amorphous In-Zn oxide (In:Zn = 2:1), O atom (neighbours Zn at 2.08 Å (which has 5 O), In at 2.11 Å (6 O), In at 2.11 Å (5 O), In at 2.50 Å (6 O)), defect-free, quenched sample 5 / HSE06 ΔSCF on r²SCAN geometries (remark: not checked against measurements; a learned potential made the glass) / ΔBE(O 1s) relative to the O mean in the defect-free film: -0.04 eV
clean AlN(101̄0) surface, reaction PH3(g) → PH2* + H* (dissociative adsorption; PH2 goes to the Al atom and H to the N atom) at two top atoms that face each other across a trough (bare Al and bare N), simulation box cross-sectional area: 1.23 nm2 / r²SCAN+rVV10 / μz(TS) − μz(initial surface) per cell with z pointing out of the surface: 0.29 e Å / Δμz (outward), adsorbed-product state minus pre-step surface: -0.23 e Å
neutral Si–Ge bond hydrolysis in Si(OH)₃–Ge(GeH₃)₃ (SiGe cluster model) in water, model with 3 extra explicit waters, reacting associatively in pure water / r²SCAN-D4/SMD//B3LYP-D4 (remark: this method missed its lab check; ωB97M-V's barriers for Ge and SiGe are far above those from measured etch rates) / maximum Gibbs energy rise from the reactants or any minimum to a later transition state at 25 °C: 57.1 kJ mol⁻¹ / log10 of the pseudo-first-order Eyring rate constant per bond in s⁻¹ at 25 °C in pure water: 2.8
bare cubic TaN(100), distorted, etch step CH3F(g) → CH3 (on 1 Ta) + F (on 1 Ta) (CH3F breaking its C-F bond), periodic surface cell, 1.54 nm² in area / r²SCAN+rVV10 (remark: its electronic state is in doubt; the ideal slab's distortion is peculiar to this cell) / F-C separation at the saddle point (bond broken in the reaction): 1.76 angstrom / lower bound on the imaginary frequency of the transition state: 765 cm-1
Ir (space group Fm-3m), cleavage through a sheet of Bi on Ir sites in the (111) plane, 3.91 Bi per nm² or 1 per 4 primitive cells of the plane, neutral cell, cut between atomic planes 2.22 Å apart / DFT (r2SCAN) / energy per unit area to pull the two half-crystals rigidly apart by 0.25 Å: 0.406 J/m^2 / energy per unit area to pull the two half-crystals rigidly apart by 0.45 Å: 0.989 J/m^2 / energy per unit area to pull the two half-crystals rigidly apart by 0.65 Å: 1.572 J/m^2 / energy per unit area to pull the two half-crystals rigidly apart by 0.9 Å: 2.189 J/m^2 / energy per unit area to pull the two half-crystals rigidly apart by 1.4 Å: 2.997 J/m^2 / energy per unit area to pull the two half-crystals rigidly apart by 2.2 Å: 3.527 J/m^2
amorphous ternary oxide containing indium and gallium in a mole ratio of 1 to 1, O atom (bonded to 1 In and 2 Ga at 1.89 to 2.11 Å), quenched structure 8, no defects / LAK on r²SCAN geometries (remark: such values missed their lab check; a learned potential made the glass) / ¹⁷O quadrupole coupling constant (C_Q): -2.63 MHz
aqueous half-reaction [GeCl2(OH)2(H2O)] + 2 e⁻ ⇌ [GeCl2(OH)2]²⁻ + H2O / r²SCAN-D4/SMD//B3LYP-D4 with no outer waters and a literature proton hydration energy (remark: the same calculation in ωB97M-V/SMD missed its lab check; the method's mean absolute error on like measurements is 0.26 V) / E° vs SHE: -0.51 V
NH2 adsorbed on Ru(10-15) precovered with 2.2 tmm per nm², 1.35 nm² cell, tmm: trimethylenemethane / rev-vdW-DF2 (remark: the layer has a lower arrangement that the search missed; the search may have missed a lower arrangement of the layer) / shortest N-Ru distance (adsorbate N, surface Ru): 2.10 angstrom / intramolecular N–H bond length of the adsorbed species: 1.02 angstrom
amorphous In-Ga oxide (In:Ga = 1:5), O atom (bonded to 1 In and 2 Ga; 3.41 Å from the defect) at interstitial H (charge -1; as H on metal; nearest metals Ga at 1.6 Å, In at 2.0 Å, In at 3.3 Å, Ga at 3.4 Å and Ga at 3.5 Å) / LAK on r²SCAN geometries (remark: such values missed their lab check; a learned potential made the glass; usually not the lowest form at this charge) / ¹⁷O quadrupole coupling constant (C_Q): 6.01 MHz
gaseous Cr(C2H4)(CO)4⁻, doublet, anion of: tetracarbonyl(ethylene)chromium / ωB97X-D3(BJ) / zero-point vibrational energy (ZPVE): 2.369 eV
4H-SiC, vanadium replacing Si next to Cl replacing C, 4H polytype, charge +1, spin 3/2, on the quasi-cubic site of C and the quasi-cubic site of Si, about Cs symmetry, nucleus: Si with 4 C at 1.88 to 1.90 Å, 5.62 Å from the atom with the most spin / hybrid DFT (HSE06) (remark: the isotropic part lacks core polarization) / isotropic ²⁹Si hyperfine parameter A_iso: -28.3 MHz / silicon-29 dipolar hyperfine coupling constant (A∥ − A_iso)/2: -0.69 MHz
monoclinic ZrO₂, Hf replacing Zr next to C replacing O, charge +4, at a 3-fold site of O, C1 symmetry, local vibrational mode: the highest of 3 / DFT (r2SCAN) (remark: its lab check passed, but had no case like this; the structure may be metastable in r2SCAN) / ν_harm: 1305 cm-1 / harmonic frequency with ¹³C substituted for ¹²C at the defect C atom: 1274 cm-1 / ¹⁸O-labelled mode wavenumber in the harmonic approximation (label replacing one ¹⁶O at 1.30 Å from the C of the defect): 1284 cm-1
SiO2 on 3C-SiC(001), mean line of the regular O atoms inside the amorphous SiO2 in a stack / PBEsol ΔSCF on HSE06 geometries (remark: one small model of the interface) / core-level O 1s binding energy (from the valence band maximum of 3C-SiC, calibrated to one measured line): 531.44 eV
HCl* → Cl* + H* on Al-terminated RuAl(100) with 5.6 Cl/nm² preadsorbed, slab area 1.07 × 10⁻¹⁴ cm² per cell / rev-vdW-DF2 (remark: not checked against measurements; an adsorbed state may be short-lived; the search may have missed a lower arrangement of the layer) / ΔE_rxn (species adsorbed separately): -1.01 eV
gas-phase silylation reaction NiCl₂ + SiH₂Cl₂ → Ni(SiHCl₂)Cl + HCl / r²SCAN-D4//ωB97X-D3(BJ) (remark: not checked against measurements; an atom bridges the metal and another atom in the product) / ΔrH(298 K): 75.8 kJ mol⁻¹
amorphous HfO₂ bearing 6.7 OH groups per square nanometer, surface O atom (bonded to Hf, and to Si of the adsorbate; accepting an H bond from O; level with the adsorbate-free surface's top heavy atom) beside reacted SiMe2Cl2 (split into C2H6ClSi (on O) and Cl (on Hf)), surface coverage 0.84 nm⁻² / PBEsol ΔSCF on r²SCAN+rVV10 geometries (remark: its lab check passed, but had no case like this; one small patch, and a learned potential made the glass; other products may be lower) / O 1s binding energy (referenced to the vacuum level of the adsorbate-free surface, calibrated to one measured line): 535.60 eV / EB(O 1s) − EB(substrate O 1s): 1.09 eV
diamond cubic Si (space group Fd3̄m, no. 227), substitutional Se impurity next to a substitutional S impurity, charge +1, C3v symmetry, atom: the defect's S, with 3 Si as neighbours / DFT (r2SCAN) / single-atom spring constant k_max along the stiffest direction with all other atoms clamped: 9.73 eV/Å² / intermediate principal value of the onsite force-constant tensor Φii (all other atoms clamped): 9.67 eV/Å² / lowest eigenvalue of the single-atom Hessian (all other atoms frozen): 4.09 eV/Å²
thermal ALD of Ti5Si3 on Si/Ti-terminated Ti5Si3(0001) from Ti(N(CH3)2)2Cl2, then SiH3Cl, doses: 10 Pa for 2 s then 100 Pa for 10 s, with 5 s purges / a mean-field microkinetic model on r²SCAN+rVV10//rev-vdW-DF2 (worse than guessing on published processes) (remark: this model missed its lab check; growth from the precursor alone may be false; the model has no sink for the precursor's carbon, so any that stays limits growth; no growth of Ti5Si3, with solid TiN favoured; that may be false, as this functional puts deposition too far uphill) / net Si growth per cycle at 100 °C: 0.00 atoms/nm² / net Ti growth per cycle at 100 °C: 0.00 atoms/nm²
amorphous ternary oxide containing indium and gallium in a mole ratio of 2 to 1, In atom (with a share of the trapped electrons; neighbours O at 2.09, 2.23, 2.31 and 2.49 Å; nearest metal Ga at 3.34 Å; 3.39 Å from the defect) at interstitial H (charge -1; as a hydroxyl; nearest metals Ga at 2.6 Å, In at 2.7 Å, In at 2.7 Å, In at 2.8 Å and Ga at 3.0 Å) / LAK ΔSCF on r²SCAN geometries (remark: not checked against measurements; a learned potential made the glass; it may ionize in a larger cell; metals trap two of the electrons, and in HSE06 such forms are almost never as stable as charge +1; without the cell's charged background, about 0.2 eV higher per unit of positive charge) / ΔBE(In 3d) relative to the In mean in the defect-free film: -1.11 eV
amorphous ternary oxide containing gallium and zinc in a mole ratio of 5 to 1, O atom (bonded to 3 Ga; 2.67 Å from the defect) at an O vacancy (charge 0; the missing O was bonded to 2 Ga and 1 Zn; nearest metals Ga at 1.6 Å, Ga at 1.7 Å, Zn at 2.6 Å, Ga at 3.0 Å and Ga at 3.3 Å) / HSE06 on r²SCAN geometries (remark: such values missed their lab check; a learned potential made the glass) / ¹⁷O quadrupole coupling constant (C_Q): 4.99 MHz
breakdown of CHCHCHCHC already adsorbed on platinum (111) into CHCHCHC* and CH* / harmonic transition-state theory on optB88-vdW//rev-vdW-DF2 (remark: the same calculation in rev-vdW-DF2 missed its lab check on barriers) / lg(k_fwd/s⁻¹) at 200 °C: 0.4 / lg(k_fwd/s⁻¹) at 300 °C: 2.7 / lg(k_fwd/s⁻¹) at 400 °C: 4.3 / log10 of the reverse rate coefficient in s⁻¹ per surface site at 300 °C, for unit coverages of the reacting species: 1.3
an extra Ge atom in amorphous Ta50N32O18, relaxed from the largest voids, mean over sites / DFT (r2SCAN) (remark: not checked against measurements; a learned potential made the glass) / solution energy relative to bulk Ge: 0.75 eV
SiH2I adsorbed on Si-terminated TaSi2(10-12) precovered with 7.9 CH3 per nm², 1.53 nm² cell / rev-vdW-DF2 (remark: the surface itself rearranges; the layer rearranges into a higher form than its reference, and a lower one may exist; an adsorbed state may be short-lived; the layer has a lower arrangement that the search missed) / q_Bader(ads): -0.76 e / Δφ on adsorption: 0.14 eV / highest harmonic vibrational frequency of the adsorbate: 1607 cm-1
initially bare Pd(111), after adsorbing 3.8 O per nm², reaction O(g) → O(surface), 0.79 nm² cell / rev-vdW-DF2//r²SCAN+rVV10 (remark: r2SCAN+rVV10 missed its lab check; its electronic state is in doubt; r2SCAN+rVV10's magnetism here may be an artefact) / integral reaction energy at this coverage, averaged from zero coverage: -4.49 eV